[DFT (r2SCAN)] In2GaAs2Sb (Pmm2), Al substituting for Ga (next to 4 As), 1 in 4: lattice parameter a = 4.311 angstrom, lattice parameter b = 4.324 angstrom, c-axis length = 18.40 angstrom, average of the 4 shortest interatomic distances from the doping site = 2.518 angstrom, relative change in volume per atom = -0.133 %
[rev-vdW-DF2] PdRh2MgB (No. 123), neutral Mg-on-Rh antisite (Mg_{Rh}), 30-atom cell, from the pure elements (remark: doubtful: it includes the strain energy of another functional's geometry): E_form = -0.03 eV
[DFT (r2SCAN)] Ni2SnAs (Pmmn), In substituting for Sn, 1 in 8: N(E) within ~0.4 eV of EF = 0.501 states/eV per atom
[r2SCAN+SOC] IrNb4Ti4 (No. 139), (100) face, 9.6 Å film: WF = 3.49 eV
[MS0] Cu2CoZr (No. 139), (100) face, 5.4 Å film: N(E) within ~0.2 eV of EF = 0.474 states/eV per atom, spin polarization near EF = -17.08 %, largest atomic spin magnetic moment = 1.759 μ_B
[hybrid DFT (HSE06)] ScAgGe (P-6m2), (11-20) surface, 6.5 Å film: calculated band gap Eg = 0.00 eV
[hybrid DFT (HSE06)] Ru2IrCuAl4 (P4/mmm), neutral Cu-on-Ru antisite (site 2 of 2), 32-atom cell, from the pure elements (remark: doubtful: it includes the strain energy of another functional's geometry): E_form = 2.07 eV
[optB88-vdW] AgBaI3 (No. 12), (001) face, 20.3 Å film: electron affinity = 2.85 eV
[DFT (r2SCAN)] Nb4Li4S7O (No. 8): density ρ = 4.389 g cm⁻³, mean distance to the closest neighbouring atom = 2.395 angstrom, lattice parameter a = 26.14 angstrom, lattice parameter b = 3.299 angstrom, c-axis length = 5.741 angstrom, β (conventional cell) = 102.1 °
[DFT (LDA)] Al4Ga3BN8 (No. 8), Pb replacing Ga (Pb_{Ga}) (site 2 of 2), 1 in 12 (remark: doubtful: it includes the strain energy of another functional's geometry): substitutional energy = 5.13 eV
[hybrid DFT (HSE06)] Fe2SrOS2 (No. 59), Ga replacing Fe (Ga_{Fe}), 25% Ga (remark: not the ground state): total spin magnetic moment of the cell = 11 μ_B, largest atomic spin magnetic moment = 3.601 μ_B
[HSE06@PBE] GaInSe2 (No. 156), free-standing 2D crystal, 3 layers (remark: doubtful): valence band maximum below the vacuum level = 5.73 eV